Calculated properties

When monoclinic V2WPt8 in C2/m, #12 is calculated with r²SCAN, the resistivity × MFP, worst axis is 40.3 ×10⁻¹⁶ Ω m².
We ran HSE on PbYInCl6 in P-31c and found that its computed band gap is 4.32 eV.
When ZrRuSn in P-62m is calculated with r²SCAN, the interband ε2 averaged over 800–2500 nm is 16.
We ran r²SCAN on orthorhombic ZrFeIr in Imma, #74 (remark: metallic, and in good metals electrons carry most of the heat) and found that its Pugh's ductility index (B/G) is 2.18, its longitudinal wave velocity is 5.19 km/s, its sound velocity vT (shear mode) is 2.77 km/s, its average acoustic velocity is 3.09 km/s, its Debye temperature θD is 367 K and its κph,min is 0.95 W m⁻¹ K⁻¹.
We ran r²SCAN on tetragonal Pt6InSn in P4/mmm, #123 and found that its mean atoms-in-molecules (AIM) basin volume for Pt is 17.3 Å³, its mean atoms-in-molecules (AIM) basin volume for In is 12.8 Å³ and its mean atoms-in-molecules (AIM) basin volume for Sn is 13.4 Å³.
We ran r²SCAN on tetragonal VRh4Zn2Ga in P4/mmm, #123 and found that its electric field gradient Vzz at Ga is -0.47 ×10²¹ V/m², its EFG asymmetry parameter η at the Ga site is 0.00, its absolute value of eQV_zz/h at the gallium nucleus is 1.96 MHz and its Ga NQR frequency ν_NQR (highest line) is 0.978 MHz.
We ran r²SCAN shifted to the HSE06 gap on tetragonal LiTlO2 in I41/amd, #141 and found that its RI at 589 nm (polarization ⊥ c) is 2.54 and its nc(589 nm) is 2.50.
We ran r²SCAN on orthorhombic Mg5Au6Sn in Cmmm, #65 and found that its CIE 1976 lightness is 92, its CIELAB a* is 0.00, its b* value is 0.00 and its chroma C* is 0.00.